Computed values

Compound, Case, Theory, Remark, Result
bare Mo(110), "Cl atom (bonded to 3 Mo of the surface; one of 2 alike) of the adsorbed product of the step WCl4* → WCl3* + Cl* (earlier: WCl5 dissociates at its bond to Cl), coverage 0.89 per nm²", RPBE ΔSCF on r2SCAN+rVV10 geometries, not checked against measurements; the product may have lower forms, "core-level Cl 2p3/2 binding-energy shift (relative to Cl bonded to H in gaseous HCl, after adding the adsorbate-free surface's work function) -3.62 eV"
"CoSi2(111) (bare, Si-Co-Si termination)", "Cl atom (bonded to Zr; one of 2 alike) of intact adsorbed ZrCl4, surface concentration Γ = 0.91 nm⁻²", RPBE ΔSCF on r2SCAN+rVV10 geometries, "not checked against measurements; at best metastable, as a reacted form is lower", "core-level Cl 2p3/2 binding-energy shift (relative to Cl bonded to Zr in gaseous ZrCl4, after adding the adsorbate-free surface's work function) -2.70 eV"
clean RuAl(110) surface, "Cl atom (bonded to Al and 2 Ru of the surface; one of 3 alike) of reacted Si2Cl6 (split into Cl3Si2 (on Ru) and 3 × Cl (on Al and Ru)), surface concentration Γ = 1.00 nm⁻²", PBEsol ΔSCF on r2SCAN+rVV10 geometries, not checked against measurements; other products may be lower, "core-level Cl 2p3/2 binding-energy shift (relative to Cl bonded to Si in gaseous Si2Cl6, after adding the adsorbate-free surface's work function) -2.52 eV"
clean amorphous Al2O3 surface, "Cl atom (in Cl3Hf; bonded to Hf, and to Al of the surface) of reacted HfCl4 (split into Cl3Hf (on Al and O) and Cl (on Al)), surface concentration Γ = 0.90 nm⁻²", HSE06 ΔSCF on r2SCAN+rVV10 geometries, "not checked against measurements; one small patch, and a learned potential made the glass; other products may be lower", core-level Cl 2p3/2 binding-energy shift (relative to Cl bonded to Hf in gaseous HfCl4) 0.04 eV
hydroxylated (-111) surface of monoclinic HfO2 with 2.3 terminal and 2.3 bridging OH groups per nm², "Cl atom (bonded to Hf of the surface) of reacted SOCl2 (split into ClOS (on Hf and O) and Cl (on Hf)), surface concentration Γ = 0.76 nm⁻²", HSE06 ΔSCF on r2SCAN+rVV10 geometries, not checked against measurements; other products may be lower, core-level Cl 2p3/2 binding-energy shift (relative to Cl bonded to S in gaseous SOCl2) -3.25 eV
pristine (10-10)-oriented slab of wurtzite-phase ZnO, "Cl atom (bonded to 2 Zn of the surface) of the adsorbed product of the step HfCl4 → HfCl3* + Cl*, surface concentration Γ = 0.75 nm⁻²", r2SCAN ΔSCF on r2SCAN+rVV10 geometries, not checked against measurements; the product may have lower forms, core-level Cl 2p3/2 binding-energy shift (relative to Cl bonded to Hf in gaseous HfCl4) -2.58 eV; initial-state part of the Cl 2p3/2 shift (relative to Cl bonded to Hf in gaseous HfCl4) -1.18 eV; final-state (screening) part of the Cl 2p3/2 shift (relative to Cl bonded to Hf in gaseous HfCl4) -1.40 eV
low-cristobalite SiO2 (101) facet terminated by single silanols at 4.9/nm², "Cl atom (bonded to Zr; accepting an H bond from O; one of 4 alike) of intact adsorbed ZrCl4, surface concentration Γ = 0.61 nm⁻²", r2SCAN ΔSCF on r2SCAN+rVV10 geometries, not checked against measurements, core-level Cl 2p3/2 binding-energy shift (relative to Cl bonded to Zr in gaseous ZrCl4) -1.95 eV; initial-state part of the Cl 2p3/2 shift (relative to Cl bonded to Zr in gaseous ZrCl4) -1.21 eV; final-state (screening) part of the Cl 2p3/2 shift (relative to Cl bonded to Zr in gaseous ZrCl4) -0.74 eV
clean NiSi(010) surface (indexed in Pnma with b as the shortest axis), "Cl atom (in Cl2P; bonded to P) of reacted PCl3 (split into Cl2P (on Ni and Si) and Cl (on Si)), surface concentration Γ = 0.89 nm⁻²", RPBE ΔSCF on r2SCAN+rVV10 geometries, "not checked against measurements; the thin slab distorts; the surface is metastable, as it has a lower form; other products may be lower", "core-level Cl 2p3/2 binding-energy shift (relative to Cl bonded to P in gaseous PCl3, after adding the adsorbate-free surface's work function) -2.75 eV"
amorphous Ta2O5 with 4.7 OH per nm², "Cl atom (in Cl2HHfO; bonded to Hf; accepting an H bond from O; one of 2 alike) of the adsorbed product of the step O-HfCl3* + H2O → O-HfCl2(OH)* + HCl (earlier: HfCl4 binds at O-H and loses Cl as HCl), coverage 0.79 per nm²", r2SCAN ΔSCF on r2SCAN+rVV10 geometries, "not checked against measurements; one small patch, and a learned potential made the glass; the surface is metastable, as it has a lower form; the product may have lower forms", core-level Cl 2p3/2 binding-energy shift (relative to Cl bonded to Hf in gaseous HfCl4) -3.06 eV; initial-state part of the Cl 2p3/2 shift (relative to Cl bonded to Hf in gaseous HfCl4) -2.03 eV; final-state (screening) part of the Cl 2p3/2 shift (relative to Cl bonded to Hf in gaseous HfCl4) -1.03 eV
Ru(0001)-(2×2) with 0.25 ML of O in hcp sites, "Cl atom (bonded to Si, and to Ru of the surface; Cl-Si 2.39 Å, Cl-surface Ru 2.41 Å; one of 2 alike) of intact adsorbed Si2Cl6, surface concentration Γ = 0.99 nm⁻²", r2SCAN ΔSCF on r2SCAN+rVV10 geometries, "not checked against measurements; at best metastable, as a reacted form is lower", "core-level Cl 2p3/2 binding-energy shift (relative to Cl bonded to Si in gaseous Si2Cl6, after adding the adsorbate-free surface's work function) -2.99 eV; initial-state part of the Cl 2p3/2 shift (relative to Cl bonded to Si in gaseous Si2Cl6, after adding the adsorbate-free surface's work function) -0.16 eV; final-state (screening) part of the Cl 2p3/2 shift (relative to Cl bonded to Si in gaseous Si2Cl6, after adding the adsorbate-free surface's work function) -2.83 eV"
clean amorphous InGaZnO4 surface, "Cl atom (bonded to Hf, and to Ga of the surface) of intact adsorbed HfCl4, surface concentration Γ = 0.86 nm⁻²", PBEsol ΔSCF on r2SCAN+rVV10 geometries, "not checked against measurements; one small patch, and a learned potential made the glass", core-level Cl 2p3/2 binding-energy shift (relative to Cl bonded to Hf in gaseous HfCl4) -1.45 eV
"TiN(111), with a full layer of O in the places of the next N, and H on one O in three", "Cl atom (bonded to Mo, and to Ti of the surface; Cl-Mo 2.37 Å, Cl-surface Ti 2.55 Å) of intact adsorbed MoOCl4, coverage 1.08 per nm²", RPBE ΔSCF on r2SCAN+rVV10 geometries, not checked against measurements; an idealized termination; a bond of the surface opens, "core-level Cl 2p3/2 binding-energy shift (relative to Cl bonded to Mo in gaseous MoOCl4, after adding the adsorbate-free surface's work function) -3.39 eV"
"Si(100)-(2×1) with two Cl atoms per dimer, one at each end", "Cl atom (bonded to Si of the surface; Cl-surface Si 2.08 Å) of reacted Cl2 (split into 2 × Cl (on Si)), surface concentration Γ = 0.85 nm⁻²", HSE06 ΔSCF on r2SCAN+rVV10 geometries, not checked against measurements; other products may be lower, core-level Cl 2p3/2 binding-energy shift (relative to Cl bonded to Cl in gaseous Cl2) -3.46 eV
"AlN(0001), with NH2 on three in four of the top Al atoms and NH3 on the rest", "Cl atom (bonded to Al of the surface; accepting 4 H bonds from N) of reacted Si2Cl6 (split into Cl5H2NSi2 (with NH2 from the slab, with no bond to the surface) and Cl (on Al)), coverage 1.00 per nm²", HSE06 ΔSCF on r2SCAN+rVV10 geometries, not checked against measurements; the slab has an unscreened polarization field; other products may be lower, core-level Cl 2p3/2 binding-energy shift (relative to Cl bonded to Si in gaseous Si2Cl6) -3.55 eV
Si0.5Ge0.5(100)-(2×1):H with one H per dimer atom, "Cl atom (bonded to Si of the surface) of reacted GeCl4 (split into Cl3Ge (on Ge) and Cl (on Si)), surface concentration Γ = 0.82 nm⁻²", r2SCAN ΔSCF on r2SCAN+rVV10 geometries, not checked against measurements; one random arrangement of the alloy; other products may be lower, core-level Cl 2p3/2 binding-energy shift (relative to Cl bonded to Ge in gaseous GeCl4) -2.69 eV; initial-state part of the Cl 2p3/2 shift (relative to Cl bonded to Ge in gaseous GeCl4) -0.87 eV; final-state (screening) part of the Cl 2p3/2 shift (relative to Cl bonded to Ge in gaseous GeCl4) -1.82 eV
"Ir(111), with a quarter layer of O in fcc hollows (2×2)", "Cl atom (bonded to Al; one of 2 alike) of intact adsorbed AlCl3, coverage 0.98 per nm²", RPBE ΔSCF on r2SCAN+rVV10 geometries, not checked against measurements, "core-level Cl 2p3/2 binding-energy shift (relative to Cl bonded to Al in gaseous AlCl3, after adding the adsorbate-free surface's work function) -2.49 eV"
clean Ta(110), "Cl atom (bonded to 3 Ta of the surface; Cl-surface Ta 2.52 to 2.63 Å; one of 2 alike) of reacted AlCl3 (split into Al (on Ta) and 3 × Cl (on Ta)), surface concentration Γ = 0.81 nm⁻²", PBEsol ΔSCF on r2SCAN+rVV10 geometries, not checked against measurements; other products may be lower, "core-level Cl 2p3/2 binding-energy shift (relative to Cl bonded to Al in gaseous AlCl3, after adding the adsorbate-free surface's work function) -1.98 eV"
β-Si3N4(0001) slab terminated by 6.0 NH2 and 6.0 NH per square nanometer of surface, "Cl atom (in Cl3Hf; bonded to Hf) of the adsorbed product of the step N-H* + HfCl4 → N-HfCl3* + HCl, surface concentration Γ = 0.67 nm⁻²", HSE06 ΔSCF on r2SCAN+rVV10 geometries, not checked against measurements; the product may have lower forms, core-level Cl 2p3/2 binding-energy shift (relative to Cl bonded to Hf in gaseous HfCl4) -4.04 eV
clean Cu(111), "Cl atom (bonded to 3 Cu of the surface; one of 3 alike) of reacted PCl3 (split into P (on Cu) and 3 × Cl (on Cu)), surface concentration Γ = 1.14 nm⁻²", PBEsol ΔSCF on r2SCAN+rVV10 geometries, not checked against measurements; other products may be lower, "core-level Cl 2p3/2 binding-energy shift (relative to Cl bonded to P in gaseous PCl3, after adding the adsorbate-free surface's work function) -3.13 eV"
clean monoclinic ZrO2(-111) slab, "Cl atom (in Cl3Hf; bonded to Hf) of the adsorbed product of the step HfCl4 → HfCl3* + Cl*, surface concentration Γ = 0.75 nm⁻²", HSE06 ΔSCF on r2SCAN+rVV10 geometries, not checked against measurements; the product may have lower forms, core-level Cl 2p3/2 binding-energy shift (relative to Cl bonded to Hf in gaseous HfCl4) -1.68 eV
clean NiAl(110) surface, "Cl atom (bonded to Mo, and to Al of the surface; Cl-Mo 2.68 Å, Cl-surface Al 2.25 Å) of intact adsorbed MoOCl4, surface concentration Γ = 1.08 nm⁻²", PBEsol ΔSCF on r2SCAN+rVV10 geometries, "not checked against measurements; may be in another magnetic state; at best metastable, as a reacted form is lower", "core-level Cl 2p3/2 binding-energy shift (relative to Cl bonded to Mo in gaseous MoOCl4, after adding the adsorbate-free surface's work function) -2.60 eV"
bare Al(111), "Cl atom (bonded to Al of the surface) of the adsorbed product of the step HfCl4 → HfCl3* + Cl*, coverage 0.91 per nm²", r2SCAN ΔSCF on r2SCAN+rVV10 geometries, not checked against measurements; the product may have lower forms, "core-level Cl 2p3/2 binding-energy shift (relative to Cl bonded to Hf in gaseous HfCl4, after adding the adsorbate-free surface's work function) -4.07 eV; initial-state part of the Cl 2p3/2 shift (relative to Cl bonded to Hf in gaseous HfCl4, after adding the adsorbate-free surface's work function) -1.73 eV; final-state (screening) part of the Cl 2p3/2 shift (relative to Cl bonded to Hf in gaseous HfCl4, after adding the adsorbate-free surface's work function) -2.34 eV"